Simulation summary

[an independent-particle absorption spectrum (r2SCAN+D4, shifted to HSE06's gap)] Ga2Ge2TeSe (space group R3m): calculated offset of the absorption edge above Eg = 0.10 eV, 589 nm birefringence = 0.376, refractive index at 589 nm = 3.74
[an independent-particle absorption spectrum (r2SCAN, shifted to HSE06's gap)] K3LiCuSiAs3 (space group P2_1/m): calculated offset of the absorption edge above Eg = 0.71 eV, 589 nm birefringence = 1.320, refractive index at 589 nm = 3.24
[an independent-particle absorption spectrum (r2SCAN+rVV10, shifted to HSE06's gap)] chalcopyrite AgInSe2 (space group I-42d), gap: HSE06, wavelength: 1550, thickness: 500: calculated offset of the absorption edge above Eg = 0.10 eV, refractive index at 1550 nm = 2.87, 1550 nm birefringence = 0.050; vs observed: refractive index = 2.62 (chalcopyrite, at 10600 nm), size of the birefringence = 0.003 (ne > no)
[r2SCAN+U] hematite (Fe2O3), gap: own, wavelength: 193, thickness: 500: calculated offset of the absorption edge above Eg = 0.04 eV, calculated Kane energy parameter of the lowest vertical band-to-band transition = 0.05 eV, refractive index at 193 nm = 1.37, 193 nm birefringence = 0.064; vs observed: refractive index = 3.042 (hematite, at 589 nm), size of the birefringence = 0.28 (hematite, at 589 nm, approximate)